First-principles data

## tetragonal Co4Sn5 (P4/mmm)
r2SCAN results
mass density: 8.22 g/cm3
energy above the convex hull of competing phases: 306 meV atom⁻¹
E_coh per atom: 3.61 eV atom⁻¹
N(E_F): 0.41 per eV per atom

## Sr5C2Te (Cm)
r2SCAN results
mass density: 3.14 g/cm3
energy above the convex hull of competing phases: 151 meV atom⁻¹
E_coh per atom: 3.74 eV atom⁻¹
N(E_F): 0.59 per eV per atom

## tetragonal La3SbSe4Sr (P4/nmm)
r2SCAN results
mass density: 5.90 g/cm3
energy above the convex hull of competing phases: 80 meV atom⁻¹
E_coh per atom: 5.01 eV atom⁻¹
N(E_F): 0.36 per eV per atom

## rhombohedral P2PtSY2 (R-3m)
r²SCAN+rVV10 results
mass density: 6.71 g/cm3
energy above the convex hull of competing phases: 233 meV atom⁻¹
E_coh per atom: 5.67 eV atom⁻¹
N(E_F): 0.28 per eV per atom

## pyrite-type Se2Zn
r2SCAN results
mass density: 5.91 g/cm3
E_coh per atom: 2.61 eV atom⁻¹

## tetragonal Cd2Hg (I4/mmm)
r2SCAN results
mass density: 10.32 g/cm3
energy above the convex hull of competing phases: -2 meV atom⁻¹
E_coh per atom: 0.87 eV atom⁻¹
N(E_F): 0.28 per eV per atom

## triclinic CdHoMnO6Sc (P-1)
r²SCAN+U results
mass density: 7.00 g/cm3
energy above the convex hull of competing phases: 42 meV atom⁻¹

## TaNb2Se5 (P21/c)
r²SCAN+rVV10 results
mass density: 7.42 g/cm3
energy above the convex hull of competing phases: -2 meV atom⁻¹
E_coh per atom: 5.43 eV atom⁻¹
N(E_F): 0.39 per eV per atom

## tetragonal Fe2GeN4Zn (I-4)
r2SCAN results
mass density: 5.62 g/cm3
energy above the convex hull of competing phases: 56 meV atom⁻¹
E_coh per atom: 4.42 eV atom⁻¹

## Ba3La2V5O15 (P4/mmm)
r2SCAN results
mass density: 6.50 g/cm3
energy above the convex hull of competing phases: 16 meV atom⁻¹
E_coh per atom: 6.32 eV atom⁻¹
N(E_F): 0.28 per eV per atom

## monoclinic O6SnTiY2 (P2_1/m)
r²SCAN+rVV10 results
mass density: 4.95 g/cm3
energy above the convex hull of competing phases: 100 meV atom⁻¹
E_coh per atom: 6.66 eV atom⁻¹

## monoclinic FeKSe2 (C2/c)
r²SCAN+rVV10 results
mass density: 3.84 g/cm3
energy above the convex hull of competing phases: 45 meV atom⁻¹
E_coh per atom: 3.68 eV atom⁻¹

## monoclinic Ag2Au4Ra (C2/c)
r2SCAN results
mass density: 12.81 g/cm3
energy above the convex hull of competing phases: 26 meV atom⁻¹
E_coh per atom: 3.33 eV atom⁻¹
N(E_F): 0.27 per eV per atom

## monoclinic BaMgSe6Sn2 (C2/c)
r2SCAN results
mass density: 4.84 g/cm3
energy above the convex hull of competing phases: 28 meV atom⁻¹
E_coh per atom: 3.57 eV atom⁻¹

## Ca4TiO5 (R-3m)
r2SCAN results
mass density: 3.71 g/cm3
energy above the convex hull of competing phases: 92 meV atom⁻¹
E_coh per atom: 5.77 eV atom⁻¹

## DyAl2PBr6 (P2/c)
r²SCAN+rVV10 results
mass density: 3.86 g/cm3
energy above the convex hull of competing phases: 100 meV atom⁻¹

## monoclinic O7Si2W (P2_1)
r²SCAN+rVV10 results
mass density: 4.55 g/cm3
energy above the convex hull of competing phases: 18 meV atom⁻¹
E_coh per atom: 6.54 eV atom⁻¹

## rhombohedral Os3Ti (R-3m)
r2SCAN results
mass density: 17.68 g/cm3
energy above the convex hull of competing phases: 464 meV atom⁻¹
E_coh per atom: 7.20 eV atom⁻¹
N(E_F): 1.26 per eV per atom

## Sb2B3N3Te3 (P321)
r2SCAN results
mass density: 4.83 g/cm3
energy above the convex hull of competing phases: 5 meV atom⁻¹
E_coh per atom: 4.88 eV atom⁻¹

## monoclinic CaF2P2Pt3 (C2/m)
r2SCAN results
mass density: 9.66 g/cm3
energy above the convex hull of competing phases: 92 meV atom⁻¹
E_coh per atom: 5.30 eV atom⁻¹
N(E_F): 0.22 per eV per atom

## tetragonal AlCCoMn2 (P4/mmm)
r2SCAN results
mass density: 5.91 g/cm3
energy above the convex hull of competing phases: 138 meV atom⁻¹
E_coh per atom: 4.60 eV atom⁻¹
N(E_F): 0.55 per eV per atom

## CuTi2MoO6 (P21/c)
r²SCAN+U results
mass density: 5.15 g/cm3
energy above the convex hull of competing phases: 101 meV atom⁻¹
N(E_F): 0.07 per eV per atom

## cubic Fe16Nb15Sb16 (I-43m)
r2SCAN results
mass density: 8.42 g/cm3
energy above the convex hull of competing phases: 47 meV atom⁻¹
E_coh per atom: 4.71 eV atom⁻¹
N(E_F): 0.24 per eV per atom

## hexagonal Nb3Te4 (P6_3/m)
r²SCAN+rVV10 results
mass density: 7.20 g/cm3
energy above the convex hull of competing phases: -33 meV atom⁻¹
E_coh per atom: 4.89 eV atom⁻¹
N(E_F): 0.48 per eV per atom